Br/Si(100)-(2×1) (two Br per dimer, one on each atom), one impact of a neutral 5 eV Cl atom, incident at 0° to the surface normal, trajectory 0.93 Å from Br (height 2.1 Å above the top) and 0.70 Å from a top-level Si, 0 K slab, snapshot at peak projectile force | r²SCAN (remark: not checked against measurements; one trajectory, not a mean) | potential energy (relative to the slab at rest and the projectile far away) 2.68 eV
α-cristobalite SiO2(101) with 4.9 single silanols per nm², after adding 4.9 HCl per nm², one impact of a neutral 25 eV Ar atom, incident along the normal, on a line that passes 1.69 Å from H 0.7 Å above the top and 1.79 Å from O at the top, slab at 0 K, at the moment of the greatest force on the projectile | RPBE on r²SCAN geometries (remark: not checked against measurements; one trajectory, not a mean) | potential energy (relative to the slab at rest and the projectile far away) 14.83 eV